Calculations on the reaction Al(CH3)2Cl* → Al(CH3)2* + Cl* on Al-terminated RuAl(100) precovered with 1.9 tmm per nm² (1.07 nm² cell, tmm: trimethylenemethane) with harmonic transition-state theory on RPBE//rev-vdW-DF2 (remark: the barrier may be too high, as the path starts above the reactants' lowest state; the program warned about an electronic state; may be too fast, as any rise to the separated fragments isn't counted) yield a log10(k_1/s⁻¹), forward step, T = 200 °C of 3.0, a log10(k_1/s⁻¹), forward step, T = 300 °C of 4.5, a log10(k_1/s⁻¹), forward step, T = 400 °C of 5.6 and a common logarithm of the reaction probability per surface collision from the gas phase at 300 °C, layer blocking not included of -10.4.

With r2SCAN+rVV10 + transition-state theory with a kT/h prefactor, we obtain for a normal Si-O bond near the interface of (001) monoclinic HfO2 on amorphous SiO2 (0.6 Å into the amorphous SiO2 from interface 1, total charge 0, reaction: Si-O + a free H atom → Si• + H-O) (remark: one path at one site in one model; the bonds that change differ from those named; not checked against measurements) a log10(k_f/s⁻¹) with zero-point energy correction at 125 °C of 6.2, a log10(k_f/s⁻¹) with zero-point energy correction at 400 °C of 9.2, a zero-point-corrected log10 of the reverse reaction rate in s⁻¹ at 125 °C of 10.3 and a zero-point-corrected log10 of the reverse reaction rate in s⁻¹ at 400 °C of 11.6.

With LAK + Landauer transport, we obtain for Mg at the Σ3 (111)[1-10] STGB in bcc W (substituting for W, 5.75 solute atoms per nm²) (remark: the same calculation in r2SCAN missed its lab check on pure metals' clean boundaries; may not be converged) an added area-specific resistance vs. the undoped boundary of 1.97 fΩ m², an area-normalized resistance of 3.65 fΩ m², an average probability of electron reflection of 72.9 % and a Landauer conductance divided by cross-sectional area of 0.1998 ×10¹⁵ S/m².

With ωB97M-V/SMD//B3LYP-D4, we obtain for the NH3-facilitated reaction of water with SiF3-SiH3 (a silicon cluster model) that breaks the Si–Si bond in aqueous solution (3 further explicit waters, etchant at 1 mol/L, associative path) (remark: this method missed its lab check; the change with temperature is unreliable) a Gibbs energy of activation at 80 °C taken as the largest increase from the reactants or any preceding minimum of 74.1 kJ/mol and a log10(k_Eyring/s⁻¹) per bond at 80 °C with 1 mol/L etchant of 1.9.

With r2SCAN+rVV10//rev-vdW-DF2, we obtain for the reaction HCOOH* → HCO* + OH* on Ru(0001) precovered with 2.5 acac per nm² (1.59 nm² cell, acac: acetylacetonate) (remark: the same calculation in rev-vdW-DF2 missed its lab check on clean surfaces' barriers; an adsorbed state may be short-lived) a reverse activation barrier from the separately adsorbed products of 1.12 eV.

With DD-PBE0 on HSE06 geometries, we obtain for a pair made of a vanadium dopant on a Si site and an interstitial H atom in 4H-SiC [P63mc] (4H polytype, charge +1, spin 1/2, on the quasi-cubic site of Si, about C1 symmetry, nucleus: V with 1 H at 1.85 Å, 4 C at 1.89 to 2.19 Å and 3 Si at 2.55 to 2.62 Å, part of the defect and with the most spin) (remark: not checked against measurements) a ⁵¹V nuclear quadrupole coupling constant (NQCC) of -8.23 MHz.

Calculations on acetylacetone (enol) adsorbed on AlN(10-10), with one OH on each top Al and one H on each top N (coverage 1.08 per nm², intact) with ωB97M-V//r2SCAN+rVV10 (remark: not checked against measurements; the surface is metastable, as it has a lower form) yield a ΔE_ads (negative means binding) of -0.70 eV.

With PBEsol ΔSCF on r2SCAN+rVV10 geometries, we obtain for an I atom (bonded to Si, and to Si and Co of the surface; one of 2 alike) of intact adsorbed SiI4 on clean Si-Co-Si trilayer-terminated CoSi2(111) (coverage 0.91 per nm²) (remark: its lab check passed, but had no case like this; at best metastable, as a reacted form is lower) an I 3d5/2 BE (vs. E_F, one-point calibration to experiment) of 619.81 eV.

With DFT-HSE06, we obtain for a Hf–vacancy defect pair (Hf_{Ga}–V_{Ga}) in β-Ga2O3 [C2/m] (on the Ga site with 4 O neighbours at a mean 1.84 Å and the Ga site with 4 O neighbours at a mean 1.84 Å, net spin 2 μB at charge 0 and 1 μB at charge -1) (remark: it has rearranged away from the named sites; one charge is never the lowest (negative U); the host also self-traps holes; such energies were too low in their lab check) a photon energy of vertical emission on hole capture at charge -1, if radiative of 0.63 eV and a vertical valence-band-to-defect transition energy, initial charge 0 of 3.17 eV.

With DFT-r2SCAN, we obtain for a C–C defect pair (C_{O}–C_{O}) in ferroelectric orthorhombic HfO2 (charge +2, at a 4-fold site of O, C1 symmetry) a d(C–C) at the defect of 1.254 angstrom and a net μ_spin of 0 μ_B.

With DFT-r2SCAN, we obtain for an interstitial hydrogen atom paired with a substitutional phosphorus atom on the molybdenum site in Mo [Im-3m] (108-site supercell, 3.63 Å apart, sharing 1 host neighbour, H beside 4 Mo) an offset Δr(P) from the lattice site of 0.03 angstrom.

Calculations on a Re interstitial (Re_{i}) in Al6Re [Cmcm] with RPBE (remark: not checked against measurements) yield an effective E_f of the defect in stoichiometric material at 300 °C of 2.67 eV.